DFT-r2SCAN predicts that In-site Ta (TaIn) in zinc blende indium(III) phosphide (charge state +2) (remark: such values missed their lab check, which had only other elements; one k-point can split like atoms by about 0.3 eV) has a ΔE$_B$(P 2p) relative to the perfect crystal (initial state, mean of 4 atoms 2.4 Å from the defect centre) of 0.63 eV and a ΔE$_B$(In 3d) relative to the perfect crystal (initial state, mean of 12 atoms 4.2 Å from the defect centre) of 0.62 eV.
rev-vdW-DF2 gives SiMe4 adsorbed on bare Pt(111) (coverage 0.94 per nm², intact) (remark: the same calculation in r2SCAN+rVV10 missed its lab check) a ΔE$_{ads}$ (negative means binding) of -0.53 eV.
optB88-vdW//rev-vdW-DF2 predicts that the elementary step SiH$_3$CH$_3$* → CH$_3$* + SiH$_3$* over the Si termination of NbSi$_2$(10$\bar{1}$2) in the presence of preadsorbed fluorine (16.3 atoms/nm²) (cell cross-section 1.53 nm^2) (remark: the same calculation in rev-vdW-DF2 missed its lab check on clean surfaces' barriers; the layer has a lower arrangement that the search missed; the surface itself rearranges; the layer rearranges into a higher form than its reference, and a lower one may exist; may include a further rebuilding of the surface; a lower path, on which other bonds change too, may exist) has a transition-state energy relative to the gas-phase reactant of 4.37 eV.
DFT-r2SCAN gives a pair of substitutional titanium (replacing aluminum) and interstitial carbon atoms in RuAl (ruthenium monoaluminide) (Pm$\bar{3}$m) (CsCl-structured host, 108-site supercell, separation 1.98 Å, disjoint first-neighbour shells, local environment of C: 1 Al, 4 Ru) a change in total relaxation volume on association of the two defects of 0.5 Å3, a largest displacement among the host lattice atoms of 0.44 Å, a Ti Bader charge of 1.41 e, a closest Ti-Ru contact of 2.44 Å, a distance of the titanium atom from its nominal lattice position of 0.47 Å and a C Bader charge of -1.33 e.
r2SCAN+rVV10 predicts that the band of the antisymmetric Ga-N stretch of NH bonded to three Ga (mixed with the Ga-N stretch of NH2 bonded to Ga; 11 modes per cell) on GaN(10$\bar{1}$0) surface with each top-layer Ga capped by one NH$_2$ and each top-layer N by one H (supercell cross-section 1.0 nm²) (remark: not checked against measurements; less sure, as it couples to atoms that were held) has an infrared band strength per cell for out-of-plane polarisation of 3.4 km/mol.
r2SCAN ΔSCF predicts that a Zn atom (neighbours O at 1.97, 2.02, 2.13 and 2.24 Å; H at 1.64 Å; nearest metal Zn at 2.57 Å; 1.64 Å from the defect) at interstitial H (charge -1; as H on metal; nearest metals Zn at 1.6 Å, Zn at 1.7 Å, Zn at 2.3 Å, Zn at 2.5 Å and Ga at 2.9 Å) in amorphous Ga-Zn oxide (Ga:Zn = 1:2) (remark: not checked against measurements; a learned potential made the glass; usually not the lowest form at this charge; without the cell's charged background, about 0.2 eV higher per unit of positive charge) has a Zn 2p core-level binding energy shift relative to the Zn average in the defect-free film of -0.12 eV.
LAK on r2SCAN geometries gives an In atom (bonded to 6 O; 2.63 Å from the defect) at interstitial H (charge +1; as a hydroxyl; nearest metals Ga at 2.4 Å, In at 2.6 Å, Ga at 2.7 Å, In at 2.7 Å and Ga at 2.8 Å) in amorphous In-Ga oxide (In:Ga = 2:1) (remark: such values missed their lab check, which had only other elements; a learned potential made the glass) a C_Q(¹¹⁵In) of 176 MHz.
LAK on r2SCAN geometries predicts that an In atom (bonded to 5 O at 2.09 to 2.23 Å) in amorphous phase of In-Ga-Zn-O with 2:3:1 cation stoichiometry (melt-quench model no. 7, without defects) (remark: such values missed their lab check, which had only other elements; a learned potential made the glass) has a C_Q(¹¹⁵In) of 271 MHz.